CaLaPt4Sn2 [P-6m2], neutral Ca interstitial, 32-atom cell by r2SCAN+SOC → electronic DOS in a window of about ±0.4 eV centered on the Fermi energy 0.418 states/eV per atom
Mg3ZrCu4 [R-3m], Zr_Mg (q = 0) defect (14-fold site), simulation box of 32 atoms by hybrid DFT (HSE06) → electronic DOS in a window of about ±0.4 eV centered on the Fermi energy 0.386 states/eV per atom
NbW7 [P4/mmm], Cr_Nb defect, 1-in-4 replacement by r2SCAN+rVV10 → energy of substitution 0.97 eV
RbLiCuAs [P21/m] by hybrid DFT (HSE06) → ΔEf -0.50 eV per atom
stannite copper cadmium germanium selenide [I-42m], Li_Cd defect, 1-in-4 replacement by optB88-vdW (remark: doubtful: it includes the strain energy of another functional's geometry) → energy of substitution -0.99 eV
VNbO4 [I41/a], (001) surface, 12.6 Å film by HISS (remark: doubtful: it includes the strain energy of another functional's geometry) → surface formation energy 0.43 J m-2
Sn7Ge6Si3 [P3m1] by optB86b-vdW → electronic DOS in a window of about ±0.4 eV centered on the Fermi energy 0.168 states/eV per atom
Rh2ZnPdBi8 [I4/mmm] by DFT-PBEsol → ΘD (elastic) 171.8 K
SrCaSn [P31m], neutral Sr interstitial, 27-atom cell by DFT (r2SCAN) → calculated widest band gap in the vicinity of the Fermi level 0.205 eV, calculated gap between the highest occupied and lowest unoccupied levels 0.000 eV
Mg2Ga5 [I4/mmm], In_Mg defect, 1-in-12 replacement by DFT (r2SCAN) → lattice parameter a 8.601 angstrom, c 7.083 angstrom, average distance from the dopant site to its 10 nearest neighbors 2.954 angstrom, relative change in mean atomic volume 0.950 %
PbSnSSe [Cm], (010) surface, 4.2 Å film by DFT-PBEsol → surface formation energy 0.28 J m-2
ZrTi5BSb2 [Amm2] by DFT-PBEsol → electronic DOS in a window of about ±0.4 eV centered on the Fermi energy 0.641 states/eV per atom, E_mix (ref. Ti6BSb2 and Zr6BSb2, both P-62m) -8.431 meV atom⁻¹
LaPtGa3 [I4mm] by DFT (r2SCAN) → ΔEf -0.92 eV per atom
FeNi2(10-10) [P-62m], 11.7 Å slab by hybrid DFT (HSE06) (remark: doubtful: the cells may be in different spin or electronic states, so their differences needn't come from the stated change) → work function 4.43 eV
GeO2 (germania) [C2/m], (001) facet, 6.0 Å slab by DFT (r2SCAN) → VBM depth below vacuum 8.75 eV
AuAg2 [Immm], Cu_Au defect, 1-in-9 replacement by r2SCAN+SOC (remark: doubtful: it includes the strain energy of another functional's geometry) → energy of substitution 0.53 eV
Ti3Mo2Ni [P4/mmm] by r2SCAN+rVV10 → electronic DOS in a window of about ±0.4 eV centered on the Fermi energy 1.043 states/eV per atom
Sr2CuP2O8(001) [C2/m], 18.8 Å slab by DFT-PBEsol (remark: not the ground state) → EA 4.99 eV
ScHfNi [Pnma], (001) surface, 7.6 Å film by mBEEF (remark: doubtful: it includes the strain energy of another functional's geometry) → surface formation energy 1.78 J m-2
Pt3Ni7 [Pmm2], (110) surface, 4.2 Å film by HISS (remark: doubtful: it includes the strain energy of another functional's geometry) → surface formation energy 1.36 J m-2
Ti2Pt3Pd3 [P63/mmc] by vdW-DF2 → electronic DOS in a window of about ±0.4 eV centered on the Fermi energy 0.470 states/eV per atom
YCuS2 [P3m1], (11-20) surface, 7.7 Å film by vdW-DF-cx → EA 2.81 eV
PuSi [Pnma], (001) surface, 8.4 Å film by DFT-PBEsol → work function 3.60 eV
Y3Zn2Al3 [Cmcm], Al_Y (q = 0) defect (next to 5 Al, 6 Y and 4 Zn), 48-atom cell, chemical potentials of the pure elements by DFT (LDA) (remark: doubtful: it includes the strain energy of another functional's geometry) → defect formation enthalpy ΔHf 1.42 eV
SrPd2Al [Pmmn] by MACE-MPA-0 (machine-learned potential) → cell volume per atom 22.8 Å³ per atom
Ni5Cu [P-6m2] by PET-OMat-S (machine-learned potential) → ΔEf 0.03 eV per atom
SrCa5O6 [C2/m] by DFT-PBEsol → cell volume per atom 14.2 Å³ per atom
HfPdAgIn [F-43m] by MS0 → electronic DOS in a window of about ±0.4 eV centered on the Fermi energy 0.380 states/eV per atom
CaGe2O5 [P-1] by DFT (r2SCAN) → ΔEf -2.32 eV per atom
Co3PdNi6(010) [P21/m], 7.0 Å slab by HISS → electronic DOS in a window of about ±0.2 eV centered on the Fermi energy 0.170 states/eV per atom, degree of spin polarisation around EF 15.36 %, largest atomic spin magnetic moment 2.258 Bohr magnetons
ZrS (zirconium monosulfide) [I41md] by DFT (r2SCAN) → strong-absorption edge at α = 10 × 10⁴ cm⁻¹ 0.818 eV, optical reflectivity at a wavelength of 589 nm 46.64 %, n(589 nm) 3.298, extinction coefficient κ (λ = 589 nm) 2.500, n(193 nm) 2.337, extinction coefficient κ (λ = 193 nm) 1.620
Bi4Te3S3 [Pmn21] by r2SCAN+D3(BJ) → ΔEf -0.30 eV per atom